Calculated properties

1. H2O impurity (one molecule, intact or as two OH) in amorphous 1:2:1 In-Ga-Zn oxide, charge 0, as two hydroxyls, with O bonded to Ga at 1.96 Å, Ga at 1.98 Å, and O bonded to In at 2.22 Å, In at 2.27 Å, In at 2.28 Å: r²SCAN (remark: a learned potential made the glass) maximum harmonic wavenumber ν̃_max of the defect atoms, host held fixed 3656 cm-1, average Bader charge of those O atoms -1.30 e
2. fluorine substituting for oxygen in amorphous indium gallium zinc oxide (In:Ga:Zn = 1:4:1), charge +1, as a fluoride ion, with F bonded to Ga at 1.97 Å, Ga at 2.15 Å: r²SCAN (remark: a learned potential made the glass) maximum harmonic wavenumber ν̃_max of the defect atoms, host held fixed 345 cm-1, Bader partial charge on that fluorine -0.81 e
3. chlorine substituting for oxygen in amorphous indium gallium zinc oxide (In:Ga:Zn = 1:3:2), charge +1, as a chloride ion, with Cl bonded to Ga at 2.24 Å, Zn at 2.56 Å, Zn at 2.76 Å: r²SCAN (remark: a learned potential made the glass) maximum harmonic wavenumber ν̃_max of the defect atoms, host held fixed 316 cm-1, Bader partial charge on that chlorine -0.65 e